SeSn6Te4 [C2, monoclinic]
functional: PBEsol
remark: doubtful: the cell and its end members may not have kept one structure
energy relative to the composition-weighted average of Sn6Se5 and Sn6Te5 in their C2/m forms: 2.753 meV/atom

Se3Sn6Te2 [C2, monoclinic]
functional: MS0
remark: doubtful: it includes the strain energy of another functional's geometry
energy relative to the composition-weighted average of Sn6Se5 and Sn6Te5 in their C2/m forms: -0.827 meV/atom